First-principles data

Crystal, Theory, Remark, Activation energy including any defect formation (along [1-20]) [eV]
zinc grain-boundary diffusion along the CSL Σ5 (210)[001] symmetric tilt boundary in face-centred cubic copper, DFT-r2SCAN, this method missed its lab check, 0.87